DFT results

Sc2Ti2BiSb (I4mm); DFT-HSE06; density of states within about 0.4 eV of the Fermi level: 0.843 states/eV per atom